compound; symmetry; functional; result
α-MnCl2·4H2O; -; r2SCAN + spin-orbit coupling; "magneto-crystalline anisotropy energy density K_MCA 0.040 MJ/m³; magnetocrystalline energy 0.038 meV per magnetic atom"
AgPtLa2; P2_1/m, No. 11; r2SCAN; "La 5d partial density of states at the Fermi level per eV per La atom 1.17; La 4f partial density of states at the Fermi level per eV per La atom 0.12; Pt 5d partial density of states at the Fermi level per eV per Pt atom 0.13; Ag 4d partial density of states at the Fermi level per eV per Ag atom 0.039"
MoB2O6; Ibam; r2SCAN; "effective mass of holes in the c direction 1.4 mₑ; hole effective mass along the b axis 3.4 mₑ; a-axis hole effective mass 19 mₑ"
GaZn3Ir2Sr2; Cm, No. 8; r2SCAN; "closest Ir–Ga contact distance 2.52 Å; closest Ir–Zn contact distance 2.54 Å; closest Sr–Ir contact distance 3.07 Å"